Calculations on rhombohedral Cs1 F1 La1 N1 [R3m, #160] (uniaxially strained by +1.5% along [11-20]) with GGA-PBE yield a lattice constant c of 21.45 Å, a density of 5.450 g/cm^3, an avg. NN distance rNN of 2.666 Å, a shortest La–neighbor distance in the first coordination shell of 2.401 Å, a maximum distance from La to its first-shell neighbors of 2.417 Å and a mean transverse normal strain of -0.423 %. Calculations on rhombohedral ordered Sc0.5In0.5N [R-3m, #166] (uniaxially strained by +3% along [1-100]) with GGA-PBE yield a lattice parameter a of 3.354 Å, a lattice constant c of 15.69 Å, a density of 6.242 g/cm^3, an avg. NN distance rNN of 2.279 Å, a shortest N–neighbor distance in the first coordination shell of 2.261 Å and a maximum distance from N to its first-shell neighbors of 2.419 Å. With GGA-PBEsol, we obtain for trigonal ordered Ga0.5Al0.5N [P3m1, #156] a volume of 11 Å³ per atom. Calculations on InGaAl2O6 [Cm] (-3% biaxial strain in the (100) plane) with GGA-PBE yield a lattice parameter a of 12.86 Å, a b lattice parameter of 3.002 Å, a lattice constant c of 5.771 Å, a density of 5.091 g/cm^3, an avg. NN distance rNN of 1.847 Å and a shortest O–neighbor distance in the first coordination shell of 1.754 Å.